Formula; Space group; Method; Bulk modulus B0 [GPa]
MgAg2SiS4; P-42m, tetragonal; DFT (PBEsol); 68
sodium actinium yttrium sulfide Na2AcYS4; P2/m, monoclinic; DFT (PBEsol); 42
intermetallic AlSc2In; Pmmm, orthorhombic; HSE06 hybrid DFT; 77
magnesium tin nitride (MgSnN2); P3m1, trigonal; DFT-LDA; 131
V4ZnC2Sb; P-6m2; DFT (PBEsol); 165
hafnium gallium nitride Hf2GaN; R-3m, rhombohedral; DFT (PBEsol); 167
cesium cadmium phosphide CsCd4P3; P4/mmm, tetragonal; DFT (PBEsol); 34
cobalt aluminum germanide Co2AlGe2; P-3m1, trigonal; PET-OMat-S (machine-learned potential); 141
Cu2HgIn2Se3S2; Cm, monoclinic; DFT (PBEsol); 64
cesium strontium indium chloride CsSrInCl6; P312, trigonal; PET-MAD-S 1.6 (machine-learned potential); 14
aluminum niobate (AlNbO4); P2/c, monoclinic; r2SCAN meta-GGA; 221
magnesium scandium selenide MgSc2Se; R-3m, rhombohedral; DFT (PBEsol); 56